{"formula": "O vacancy holding two H in amorphous Ga2O3", "xc": "DD-PBE0", "remark": "a learned potential made the glass; not checked against measurements", "spread (1σ) over sites in the reaction energy per H of H2 gas filling the vacancy, with charge 0 empty and 0 filled and the Fermi energy at the CBM [eV]": 0.08, "spread (1σ) over sites in the reaction energy per H of H2 gas filling the vacancy, with charge +2 empty and 0 filled and the Fermi energy at the CBM [eV]": 0.39}
{"formula": "V_O–2H complex in amorphous InGaZnO4 (quench rate 3 K/ps)", "xc": "r2SCAN", "remark": "a learned potential made the glass; not checked against measurements", "spread (1σ) over sites in the reaction energy per H of H2 gas filling the vacancy, with charge 0 empty and 0 filled and the Fermi energy at the CBM [eV]": 0.22, "spread (1σ) over sites in the reaction energy per H of H2 gas filling the vacancy, with charge +2 empty and 0 filled and the Fermi energy at the CBM [eV]": 0.41}